DFT results

Formula  Space group  Functional  Remark  ΔH_mix relative to CaTaNO₂ (I4/mcm) and ZnTaNO₂ (I4/mcm) [meV per atom]
tetragonal CaZnTa₂N₂O₄  I4̄2m  PBEsol  -  -5.006
tetragonal CaZn₃Ta₄N₄O₈  P4̄2m  r2SCAN50  doubtful: it includes the strain energy of another functional's geometry  4.407